Computed values

When ordered Cd₀.₅Zn₀.₅SnAs₂ [I-4, no. 82] (at 4.5 GPa) is calculated with TASK, the calculated E_g is 0.89 eV.
We ran PBEsol+D3(BJ) on ordered MgSiP₀.₅Sb₀.₅As [C2, no. 5] (-1.5% biaxial strain in the (001) plane) and found that its calculated E_g is 0.83 eV.
We ran hybrid DFT (HSE06) on NiWSe₄ (nickel tungsten selenide) [P2/c, no. 13] (remark: doubtful: a missing or small moment may come from starting with too little spin, or none) and found that its calculated E_g is 0.00 eV.
We ran LAK on Cd1 O6 Se1 Zr1 [P312, no. 149] and found that its calculated E_g is 1.83 eV.
We ran hybrid DFT (HSE06) on Ti₄Nb₇Mo intermetallic [I4/mmm, no. 139] and found that its calculated E_g is 0.00 eV.
When As1 S1 Sn2 [R-3m, no. 166] is calculated with optB86b-vdW, the calculated E_g is 0.00 eV.
We ran DFT (LDA) on ordered In₂Si₀.₅Ge₀.₅STe₂ [Amm2, no. 38] and found that its calculated E_g is 0.00 eV.
When ordered Zr₀.₂₅Ti₀.₇₅Au [P4mm, no. 99] is calculated with HISS, the calculated E_g is 0.00 eV.
We ran HSE06+D3(BJ) on Cu1 Si1 Te3 [R-3, no. 148] and found that its calculated E_g is 0.00 eV.
When TaRh₅ intermetallic [P-62m, no. 189] is calculated with N12, the calculated E_g is 0.00 eV.
We ran Hartree-Fock on Ba₃Mg₂Cu₂P₄ (barium magnesium copper phosphide) [P-3m1, no. 164] and found that its calculated E_g is 6.18 eV.
We ran r²SCAN+rVV10 on BaZnO₂ (barium zinc oxide) [Cmcm, no. 63] and found that its calculated E_g is 2.83 eV.
When C1 N1 Ta1 Zr1 [R3m, no. 160] is calculated with LDA (VWN), the calculated E_g is 0.00 eV.
We ran HISS on Al5 As4 Bi3 In2 [R3m, no. 160] (-1.6% uniaxial strain along [1-100]) and found that its calculated E_g is 0.00 eV.
We ran GLLB-SC on Ge1 O3 Zn1 [Amm2, no. 38] (+3% uniaxial strain along [010]) and found that its calculated E_g is 3.39 eV.
When Al1 Ga1 Hg1 S3 Se1 [P1, no. 1] is calculated with TASK, the calculated E_g is 2.70 eV.